the reaction Al(N(CH3)2)(acac)* → Al(acac)* + N(CH3)2* on Al-terminated NiAl(100), acac: acetylacetonate; rev-vdW-DF2 (remark: this method puts whole depositions too far uphill); reaction energy relative to isolated adsorbed species, without coadsorbate interactions 0.22 eV
hydrogenated amorphous silicon carbonitride (SiCN:H) with 21% H (modelled as Si46N32C26H28), reaction Si-H + HCl → Si-Cl + H2 of one molecule with one Si-H bond, lowest found in a search over such bonds; rev-vdW-DF2 on r2SCAN+rVV10 geometries (remark: the same calculation in r2SCAN+rVV10 missed its lab check on reaction energies; the glass is a bond-switching model; this glass's gap and easiest reactions may be those of defects); net reaction energy (zero at infinitely separated molecule and glass, byproduct evolved as free gas, exothermic negative) -1.15 eV
step from cyclo[C(CH2O)CHCHCHCH]* and O* (initial state) to cyclo[C(CHO)CHCHCHCH]* and OH* (final state) on the Rh(100) facet; optB88-vdW//rev-vdW-DF2 (remark: not checked against measurements); reaction energy relative to isolated adsorbed species, without coadsorbate interactions -0.22 eV
SiH4* + I* → SiH3* + HI* over Mo(321) at an I precoverage of 6.3 per nm², lateral cell area: 1.11 nm²; rev-vdW-DF2 (remark: not checked against measurements; an adsorbed state may be short-lived; it may split as it lands); reaction energy relative to isolated adsorbed species, without coadsorbate interactions 0.67 eV
elementary step SiI3CH3* → CH3* + SiI3* over the Si termination of C49-TiSi2(021) indexed with a < c < b; r2SCAN+rVV10//rev-vdW-DF2 (remark: not checked against measurements; the surface itself rearranges; an adsorbate has partly split); reaction energy relative to isolated adsorbed species, without coadsorbate interactions -1.32 eV
CH2C* dissociation into CH2* and C* on the Si/Ti-terminated Ti5Si3(0001) surface; RPBE//rev-vdW-DF2 (remark: not checked against measurements; the program warned about an electronic state; an adsorbed atom has sunk below the surface); reaction energy relative to isolated adsorbed species, without coadsorbate interactions -2.64 eV
ZnF2(110), ligand transfer F* + Hacac → acac* + HF, which hands acac to a top Zn atom (originally bonded to 5 F), A = 1.65 nm² per surface cell; rev-vdW-DF2//r2SCAN+rVV10 (remark: not checked against measurements; the product has a lower form); energy of reaction between the separated reactants and the separated products 0.18 eV; E_des(product) 0.74 eV
β-Si3N4(0001) with 6.0 NH2 and 6.0 NH per nm², etch step (*N)2SiF2 + HCl(g) + NH3(g) → (*N)SiClF2 + *NH + NH3(g) (HCl breaking the Si-N back bond, with NH3 as the proton's relay; once the site has reacted with 1 HF; the site also has a dative bond to *NH2), 1.50 nm² cell; HSE06-D3(BJ)//r2SCAN+rVV10 (remark: not checked against measurements; other bonds change too); net energy change from isolated reactants to isolated products -0.49 eV; rxn energy (sep. reactants → sep. products, best site found) -0.95 eV; relative energy of the adsorbed product state (separated reactants = 0) -0.46 eV
reaction Mo((CH3)3CN)2(CH3NCH2)(N(CH3)2)* → Mo((CH3)3CN)2(N(CH3)2)* + CH3NCH2* on Si-terminated Mo5Si3(110); RPBE//rev-vdW-DF2 (remark: this method puts whole depositions too far uphill); reaction energy relative to isolated adsorbed species, without coadsorbate interactions -1.84 eV
(2×1)-reconstructed Si0.5Ge0.5(100) surface with each dimer atom terminated by one chlorine atom, etch step (*Ge)(*Si)GeCl2 + H(g) → (*Si)GeHCl2 + *Ge• (H• breaking the Ge-Ge back bond; once the site has reacted with 1 Cl2), at a site with one Ge that starts bonded to Cl at 2.18, Cl at 2.27, Si at 2.44 and Ge at 2.52 Å, whose 2.52 Å bond breaks, 1.22 nm² cell; HSE06-D3(BJ)//r2SCAN+rVV10 with a ωB97M-V cluster correction (remark: not checked against measurements; includes the strain of a crowded layer; one random arrangement of the alloy; other bonds change too); product energy relative to the separated reactants -1.92 eV
reaction NiCp(NO)* + H* → Ni(NO)* + CpH* on Al-terminated Ni2Al3(10-11); rev-vdW-DF2 (remark: this method puts whole depositions too far uphill; a ligand is bound by another atom than usual); reaction energy relative to isolated adsorbed species, without coadsorbate interactions -0.46 eV
organosilicate glass (SiCOH) with one methyl group to each Si (modelled as Si22C22O33H66), reaction Si-CH3 + H2S → Si-SH + CH4 of one molecule with one Si-CH3 bond, at one 1.84 Å bond picked as typical, with the attacked Si bonded to O at 1.62, O at 1.63, O at 1.63 and C at 1.84 Å, and the leaving C to 3 H and 1 Si at angles of 111°, 111° and 111° to the bond; rev-vdW-DF2 on r2SCAN+rVV10 geometries (remark: the same calculation in r2SCAN+rVV10 missed its lab check on reaction energies; the glass is a bond-switching model); net reaction energy (zero at infinitely separated molecule and glass, byproduct evolved as free gas, exothermic negative) -0.62 eV
organosilicate glass (SiCOH) with one methyl group to three Si (modelled as Si30C10O55H30), reaction Si-O + CH3OH → Si-OCH3 + H-O of one molecule with one Si-O bond, at one 1.63 Å bond picked for a low product, with the attacked Si bonded to 3 O and 1 C, and the leaving O to 2 Si at an angle of 151° to the bond; PBE0-D3(BJ) on r2SCAN+rVV10 geometries (remark: the same calculation in r2SCAN+rVV10 missed its lab check on reaction energies; the glass is a bond-switching model); product-state energy with the free molecule plus empty glass as the zero of energy (negative = more stable) -0.78 eV
otherwise H-covered Ge(110), reaction PH2* + H* → PH* + H2(g) (elimination from an adsorbed fragment; the group's H leaves with the other site's H) at two bonded surface atoms (Ge-PH2 and Ge-H), 1.36 nm² cell; RPBE//r2SCAN+rVV10 (remark: not checked against measurements; the path's product lies well above the lowest); reaction energy with products at infinite separation 1.71 eV; ΔE_rxn (adsorbed products, before desorption) 1.73 eV; energy required to desorb the gaseous product -0.02 eV
reaction iPr-dad* → CH3CH(CH3)NCHCNCH(CH3)CH3* + H* on Co/Si-terminated CoSi2(110), iPr-dad: 1,4-diisopropyl-1,4-diazabutadiene; optB88-vdW//rev-vdW-DF2 (remark: not checked against measurements); reaction energy relative to isolated adsorbed species, without coadsorbate interactions -0.13 eV
amorphous phase of ZrSiO4, reaction Si-O + NH3 → Si-NH2 + H-O of one molecule with one Si-O bond, scission of a representative 1.64 Å bond, with 4 O around the attacked silicon and 2 Si subtending 120° at the leaving oxygen; r2SCAN+rVV10 (remark: this method missed its lab check on reaction energies; a learned potential made the glass; other bonds change too; the search is unsure in glasses with a metal); product-state energy with the free molecule plus empty glass as the zero of energy (negative = more stable) 0.93 eV
reaction of Hf(CH3)* with H* forming Hf* and CH4* on Hf/N-terminated HfN(100); optB88-vdW//rev-vdW-DF2 (remark: this method puts whole depositions too far uphill); reaction energy relative to isolated adsorbed species, without coadsorbate interactions 0.92 eV
bare InAs(110), etch step (*AsF)(*F)2InF → the surface without it + InF3(g) (InF3 leaving; once the site has reacted with 3 F2), 1.57 nm² cell; rev-vdW-DF2//r2SCAN+rVV10 (remark: not checked against measurements; it's only for a move to another site); surface reaction energy before product desorption -0.01 eV
the reaction chd* → cyclo[CH2CHCHCHCHCH]* + H* on Ir(100), chd: 1,3-cyclohexadiene; r2SCAN+rVV10//rev-vdW-DF2 (remark: not checked against measurements); reaction energy relative to isolated adsorbed species, without coadsorbate interactions -1.10 eV
hydroxylated wurtzite ZnO(0001), with 5.6 bridging OH per nm², etch step *Zn + *OH + HI(g) → *Zn-I + H2O(g) (HI turning OH into H2O), 1.08 nm² cell; RPBE//r2SCAN+rVV10 (remark: not checked against measurements; the polar slab has an unscreened field); net energy change from isolated reactants to isolated products -1.20 eV; rxn energy (sep. reactants → sep. products, best site found) -1.46 eV; relative energy of the adsorbed product state (separated reactants = 0) -1.79 eV
amorphous phase of TiSi2O6, reaction Si-O + H2O → Si-OH + H-O of one molecule with one Si-O bond, scission of a representative 1.61 Å bond, with 4 O around the attacked silicon and 2 Si subtending 134° at the leaving oxygen; r2SCAN+rVV10 (remark: this method missed its lab check on reaction energies; a learned potential made the glass; other bonds change too; the search is unsure in glasses with a metal; the attacked bond doesn't fully break; counted from a lower form of the glass); product-state energy with the free molecule plus empty glass as the zero of energy (negative = more stable) 0.26 eV
reaction Al(CH3CH(CH2)CH3)I* → AlI* + CH3CH(CH2)CH3* on Al/Cu-terminated η2-CuAl(001) (axes b < c < a); RPBE//rev-vdW-DF2 (remark: this method puts whole depositions too far uphill); reaction energy relative to isolated adsorbed species, without coadsorbate interactions -0.02 eV
Si36F8O68 model of FSG (SiOF) containing 7 atom % F, reaction Si-O + HBr → Si-Br + H-O of one molecule with one Si-O bond, 3 typical bonds, averaged; r2SCAN on r2SCAN+rVV10 geometries (remark: the same calculation in r2SCAN+rVV10 missed its lab check on reaction energies; the glass is a bond-switching model; at some sites the attacked bond doesn't fully break); product-state energy with the free molecule plus empty glass as the zero of energy (negative = more stable) 1.45 eV
reaction Ru(chd)(CO)3* → Ru(chd)(CO)2* + CO* on Al/Ru-terminated RuAl(110), chd: 1,3-cyclohexadiene; RPBE//rev-vdW-DF2 (remark: this method puts whole depositions too far uphill); reaction energy relative to isolated adsorbed species, without coadsorbate interactions -1.03 eV